Mg₄Te₃S (space group Pmm2) by derived from AMSET without the carriers' screening of phonons (r2SCAN's bands fitted to HSE06's, with spin-orbit coupling), and from the phonons' Boltzmann equation (r2SCAN+rVV10) -> peak figure of merit with holes at 600 K for the lattice scaled from 300 K 0.063
Sn3O4 (space group P21/c) by r2SCAN+rVV10 -> volume 16.1 Å³ per atom
LiSnI₃(011̄2) surface (space group R3̄) by r2SCAN (remark: perhaps lowered by a distortion) -> surface energy 0.08 J/m²
CaFe2O4-type SrY₂O₄ by HSE06 (remark: without LO-TO splitting) -> highest zone-center phonon frequency 623 cm⁻¹
Cs₁₂K₃Au₄ (space group Im3̄m) by r2SCAN -> density 2.69 g/cm³, energy above competing phases 36 meV/atom, cohesive energy 1.41 eV/atom, states at Fermi level 1.28 per eV per atom
Y₅AlS₄ (space group I4/m) by r2SCAN -> phonon-limited resistivity at 300 K along the best direction in r2SCAN, with any correction for spin-orbit coupling 22.46 μΩ cm
BaCa₅O₆ (space group C2/m), temperature: 300, mass of: Ba, mass: 87.6 by Boltzmann equation in r2SCAN, with Ba's mass set to 87.6 -> share of the lattice thermal conductivity that is tunnelling between modes at 300 K by the Boltzmann equation in r2SCAN, with one element's mass changed 15.69 %, share of the heat-carrying phonons' scattering that is by four-phonon collisions at 300 K by the Boltzmann equation in r2SCAN, with one element's mass changed 10.0 %, free path beyond which half of the heat is carried at 300 K by the Boltzmann equation in r2SCAN, with one element's mass changed 19.1 nm, lattice thermal conductivity along a at 300 K by the Boltzmann equation in r2SCAN, with one element's mass changed 3.31 W/(m K), lattice thermal conductivity along b at 300 K by the Boltzmann equation in r2SCAN, with one element's mass changed 2.65 W/(m K), lattice thermal conductivity along c at 300 K by the Boltzmann equation in r2SCAN, with one element's mass changed 3.68 W/(m K)
HfSe₃ (space group P2₁/m) by r2SCAN+rVV10 -> bulk modulus 39 GPa
Zn₃BeSe₄ (space group P4̄3m) by HSE06 -> calculated band gap 2.93 eV
Ba₂CdAs₂ (space group Cmc2₁) by TASK -> calculated band gap 1.41 eV
Ag₂PbF₈ (space group C2/m) by r2SCAN+rVV10 -> formation energy -1.65 eV per atom
Sc2Zr2O7 (space group Fd-3m) by r2SCAN -> bulk modulus 179 GPa
tetragonal NaTaO3 (space group P4/mbm) by HSE06 -> calculated least direct gap 4.27 eV [observed: NaTaO3 (perovskite, Pnma): band gap = 4.0 eV (approximate)]
Na3AlAs2 (space group Ibam) by r2SCAN -> lattice thermal conductivity in its best direction at 300 K by the Boltzmann equation in r2SCAN 1.65 W/(m K)
SrMn4O8 (space group C2/m) by r2SCAN -> formation energy -2.26 eV per atom
Sc₃MgRu₂ (space group P4/mmm) by isotropic Eliashberg theory in r2SCAN -> superconducting temperature by isotropic Eliashberg theory 0.0 K
delafossite CuInO₂ (space group R3̄m), temperature: 300, mass of: Cu, mass: 300.0 by Boltzmann equation in the hybrid HSE06, with Cu's mass set to 300 -> share of the lattice thermal conductivity that is tunnelling between modes at 300 K by the Boltzmann equation in HSE06, with one element's mass changed 0.35 %, share of the heat-carrying phonons' scattering that is by four-phonon collisions at 300 K by the Boltzmann equation in HSE06, with one element's mass changed 7.5 %, free path beyond which half of the heat is carried at 300 K by the Boltzmann equation in HSE06, with one element's mass changed 117.0 nm, lattice thermal conductivity along a at 300 K by the Boltzmann equation in HSE06, with one element's mass changed 20.94 W/(m K), lattice thermal conductivity along b at 300 K by the Boltzmann equation in HSE06, with one element's mass changed 20.94 W/(m K), lattice thermal conductivity along c at 300 K by the Boltzmann equation in HSE06, with one element's mass changed 36.65 W/(m K)
Th2PbC (space group R-3m) by Meep, on r2SCAN -> contrast of the mask's dense lines 95.1 %, mask's difference in best focus between two pitches 9.6 nm
Na₃SbO₄(011) surface (space group P2/c) by r2SCAN -> surface energy 0.72 J/m²
ZrSi2-type LuGe₂ by r2SCAN -> formation energy -0.59 eV per atom
Fe₃Ni₂ (space group P4/mmm) by r2SCAN -> density 8.36 g/cm³, energy above competing phases 18 meV/atom, cohesive energy 4.73 eV/atom, states at Fermi level 0.67 per eV per atom
Lu₂(CN₂)₃ (space group R3̄c) by Boltzmann equation in r2SCAN -> share of the lattice thermal conductivity that is tunnelling between modes at 300 K by the Boltzmann equation in r2SCAN 9.12 %, ratio of the best direction's lattice thermal conductivity to the worst's at 300 K by the Boltzmann equation in r2SCAN 1.71, lattice thermal conductivity in its worst direction at 300 K by the Boltzmann equation in r2SCAN 2.75 W/(m K), mean width of the phonons, as a share of their frequency, in r2SCAN at 300 K 2.6 %, mean lattice thermal conductivity in r2SCAN at 300 K 3.39 W/(m K)
rhombohedral FeF3 (space group R-3c) by r2SCAN+rVV10 -> net magnetic moment 0.00 μB per atom
NdScGe(001) surface (space group I4/mmm) by r2SCAN -> surface energy 0.76 J/m²
Pr₂(CN₂)₃ (space group C2/m) by r2SCAN+rVV10 (remark: 4f moments left out) -> net magnetic moment 0.00 μB per atom
Li₃F₂ (space group R3̄m) by r2SCAN+rVV10 -> formation energy -2.48 eV per atom
Pd₃Pb₂Te₂ (space group Pmmn) by r2SCAN+rVV10, from the Fermi surface -> mean plasma frequency 3.12 eV
Mn₂TiO₆ (space group P3̄1m) by r2SCAN -> calculated least direct gap 1.84 eV
TiSn₃O₈ (space group Immm) by a calculation of effective masses (r2SCAN on HSE06's structure, without spin-orbit coupling) -> distance from the electrons' edge to the other spin's 0.00 eV, electrons' distance to the next band at their edge 1.21 eV, holes' least distance to the next band, among the states near their edge 0.54 eV, hole mass in the lightest direction 1.50 mₑ, hole mass in the heaviest direction 2.04 mₑ, distance from the holes' edge to the other spin's 0.00 eV
Zn₂CoTeO₆ (space group C2/c) by r2SCAN+U -> shear modulus 54 GPa, Young's modulus 146 GPa
GaAl7O12 (space group R-3) by r2SCAN+rVV10 -> net magnetic moment 0.00 μB per atom
NaInSn2 (space group P212121) by r2SCAN with independent particles and HSE06's gap, where absorption reaches 1 per μm (remark: by direct transitions alone, 0.28 eV above the indirect gap) -> photon energy at which absorption reaches 1 per μm 0.78 eV